Calculated properties

Calculations on As4 Sn3 in C2/m with r2SCAN+rVV10 yield a states at the Fermi level of 0.31 per eV per atom.
With r²SCAN, we obtain for Al4 Cu9 La1 in I4/mcm a nearest neighbours (Cu–Al) of 2.47 Å, a nearest neighbours (Cu–Cu) of 2.48 Å and a nearest neighbours (La–Al) of 3.39 Å.
Calculations on åkermanite-type Sr<sub>2</sub>CuSi<sub>2</sub>O<sub>7</sub> with r2SCAN shifted to the HSE06 gap yield an onset of direct absorption at 1 per μm of 3.96 eV, a calculated onset above band gap of 0.02 eV, an onset of direct absorption at 10 per μm of 3.96 eV, a direct absorption at 589 nm of 0.00 per μm and an efficiency of an ideal solar cell 0.5 μm thick by direct absorption of 0.0 %.
Calculations on Ag1 Bi2 F8 in C2/m with r²SCAN yield a largest spin moment within a sphere of 0.56 μB.
With r²SCAN, we obtain for Cu3ZnSi in R-3m a states at the Fermi level per eV per atom of its element (Cu 3d) of 0.086, a states at the Fermi level per eV per atom of its element (Zn 3d) of 0.005 and a states at the Fermi level per eV per atom of its element (Si 3p) of 0.34.
Calculations on Be1 Mn1 Te3 Tl1 in Cmcm with r2SCAN+rVV10 yield a resistivity times mean free path along worst axis of 65.1 ×10⁻¹⁶ Ω m² and a spin polarisation of current of 97 %.
Calculations on Al1 Pt4 Sc5 in P4/mmm with r²SCAN yield a states at the Fermi level of 0.55 per eV per atom.
With r²SCAN, we obtain for Ca1 Zn5 in Cmcm a mean Bader basin volume (Ca) of 15.4 Å³ and a mean Bader basin volume (Zn) of 18.2 Å³.
With r²SCAN, we obtain for O3 Pd1 Zn1 in R-3 a volume of 11 Å³/atom.
Calculations on Fe3 Ge2 Hf1 in P6<sub>3</sub>/mmc with r²SCAN yield a resistivity times mean free path along worst axis of 25.3 ×10⁻¹⁶ Ω m².
With r²SCAN, we obtain for Ca1 Cu1 Se3 Y1 in Cmcm (remark: elastically unstable) an elastic constant (C11) of 128 GPa, an elastic constant (C12) of 34.4 GPa, an elastic constant (C13) of 22.8 GPa, an elastic constant (C22) of 85.5 GPa, an elastic constant (C23) of 32.3 GPa and an elastic constant (C33) of 94.4 GPa.
Calculations on Ti6RhSe2 in P-62m with r²SCAN yield a permittivity at 633 nm (ε1) of -4.9 and a permittivity at 633 nm (ε2) of 28.
Calculations on In2 Y1 Zn9 in R-3m with r²SCAN yield a colour CIELAB (L*) of 89, a colour CIELAB (a*) of -1, a colour CIELAB (b*) of -1 and a colour CIELAB (C*) of 1.
Calculations on Zr2GeSiTe2 in P-4m2 with r2SCAN+rVV10 yield a resistivity times mean free path along worst axis of 139 ×10⁻¹⁶ Ω m².
Calculations on In1 Mg2 Sn2 in P4/mbm with r²SCAN yield a states at the Fermi level per eV per atom of its element (In 5s) of 0.085, a states at the Fermi level per eV per atom of its element (In 5p) of 0.20, a states at the Fermi level per eV per atom of its element (Sn 5s) of 0.054 and a states at the Fermi level per eV per atom of its element (Sn 5p) of 0.41.
Calculations on Ba1 Cr2 F9 Na1 in P2<sub>1</sub>/c with HSE06 yield a calculated least direct gap of 5.61 eV.
Calculations on Ga1 Rh1 Zn4 in C2/c with r²SCAN yield a formation energy of -0.2 eV/atom.
With r2SCAN+rVV10, we obtain for Ge2 Te3 in R-3m a plasma frequency of 4.35 eV, a rms Fermi velocity of 6.23 ×10⁵ m/s, a resistivity times mean free path of 17.7 ×10⁻¹⁶ Ω m², a lowest plasma frequency of 3.49 eV, a highest plasma frequency of 4.73 eV and a resistivity times mean free path along best axis of 16.0 ×10⁻¹⁶ Ω m².
Calculations on Ti3 V1 in Cmcm with r²SCAN yield an electrons per atom (filled shells, Ti 3d) of 3.0, a band centre from the Fermi level (filled shells, Ti 3d) of -1.08 eV, an electrons per atom (filled shells, V 3d) of 3.9 and a band centre from the Fermi level (filled shells, V 3d) of -1.34 eV.
Calculations on Al5 Ni6 Ti1 in Immm with r²SCAN yield an absorption of a small sphere in water (400 to 700 nm) of 18 μm²/μm³ and an absorption of a small sphere in water (700 to 1350 nm) of 7.0 μm²/μm³.
With r²SCAN, we obtain for As1 Pd1 Sm1 in P6<sub>3</sub>mc a colour CIELAB (L*) of 77, a colour CIELAB (a*) of -2, a colour CIELAB (b*) of 11 and a colour CIELAB (C*) of 11.
With r²SCAN, we obtain for Au1 Ca1 Sr3 in Cm a nearest neighbours (Ca–Au) of 3.08 Å, a nearest neighbours (Sr–Au) of 3.15 Å and a nearest neighbours (Sr–Sr) of 3.94 Å.
With r²SCAN, we obtain for Mg2 Mn1 S6 Sc2 in C2/m a volume of 19 Å³/atom.
With r²SCAN, we obtain for AgZn2Ga in R3m a volume of 16 Å³/atom.